reaction CO* → C* + O* on Si-terminated TaSi2(10-12) precovered with 5.9 O per nm², slab area 1.53 × 10⁻¹⁴ cm² per cell / harmonic transition-state theory on rev-vdW-DF2 (remark: this method missed its lab check on clean surfaces' barriers; the barrier may be too high, as the path starts above the reactants' lowest state; the surface itself rearranges; any barrier to entering the layer is left out) / log10 of the reactive uptake coefficient at 300 °C, excluding site blocking by the layer -3.1
RuCl₄* → RuCl₃* + Cl* on Ru(0001) precovered with 4.9 C₂H₅/nm², slab area 1.02 × 10⁻¹⁴ cm² per cell / harmonic transition-state theory on rev-vdW-DF2 (remark: this method missed its lab check on clean surfaces' barriers; the layer has a lower arrangement that the search missed; the barrier may be too high, as the path starts above the reactants' lowest state; the layer rearranges into a higher form than its reference, and a lower one may exist; the search may have missed a lower arrangement of the layer; any barrier to entering the layer is left out; may be too fast, as any rise to the separated fragments isn't counted) / log10 of the reactive uptake coefficient at 300 °C, excluding site blocking by the layer 0.0
the reaction CH3OH* → CH2OH* + H* on Mo(321) precovered with 9.0 CO per nm², 1.11 nm² cell / harmonic transition-state theory on r²SCAN+rVV10//rev-vdW-DF2 (remark: the same calculation in rev-vdW-DF2 missed its lab check on clean surfaces' barriers; the layer has a lower arrangement that the search missed; the search may have missed a lower arrangement of the layer; any barrier to entering the layer is left out) / log10 of the reactive uptake coefficient at 300 °C, excluding site blocking by the layer -4.7
reaction Rh(MeCp)(chd)* → Rh(cyclo[C(CH2)CHCHCHCH])(chd)* + H* on Rh(111) precovered with 5.7 NH per nm², 1.57 nm² cell, chd: 1,3-cyclohexadiene / harmonic transition-state theory on optB88-vdW//rev-vdW-DF2 (remark: the same calculation in rev-vdW-DF2 missed its lab check on clean surfaces' barriers; the barrier may be far too high, as the path may not begin at the reactant's lowest pose; any barrier to entering the layer is left out; may be too fast, as any rise to the separated fragments isn't counted) / log10 of the reactive uptake coefficient at 300 °C, excluding site blocking by the layer -6.0
the reaction Co(CH2CHCH2)(CO)3* → Co(CH2CHCH)(CO)3* + H* on Co/Si-terminated CoSi(100) precovered with 2.6 CH2CHCH2 per nm², 1.56 nm² cell / harmonic transition-state theory on r²SCAN+rVV10//rev-vdW-DF2 (remark: the same calculation in rev-vdW-DF2 missed its lab check on clean surfaces' barriers; any barrier to entering the layer is left out; the slab's lower magnetic state isn't used; may be too fast, as any rise to the separated fragments isn't counted) / log10 of the reactive uptake coefficient at 300 °C, excluding site blocking by the layer 0.0
the reaction HCOOH* → COOH* + H* on Ir(111) precovered with 1.9 (Cp) per nm², 1.61 nm² cell / harmonic transition-state theory on optB88-vdW//rev-vdW-DF2 (remark: the same calculation in rev-vdW-DF2 missed its lab check on clean surfaces' barriers; the layer has a lower arrangement that the search missed; any barrier to entering the layer is left out) / log10 of the reactive uptake coefficient at 300 °C, excluding site blocking by the layer -2.3
reaction Cu(P(CH3)3)(Cp)* → Cu(cyclo[CCHCHCHCH])(P(CH3)3)* + H* on Al-terminated θ-CuAl2(001) precovered with 21.9 Cu per nm², slab area 1.83 × 10⁻¹⁴ cm² per cell / harmonic transition-state theory on RPBE//rev-vdW-DF2 (remark: the layer has a lower arrangement that the search missed; the surface itself rearranges; the layer is metastable; may be too fast, as any rise to the separated fragments isn't counted) / log10 of the probability of reaction per surface impingement from the gas at 300 °C -11.1